First-principles data

the reaction NH2* → NH* + H* on Al-terminated θ-CuAl2(001) by r²SCAN+rVV10//rev-vdW-DF2 (remark: the same calculation in rev-vdW-DF2 missed its lab check) → forward barrier E_a,fwd, referenced to the adsorbed reactant 1.42 eV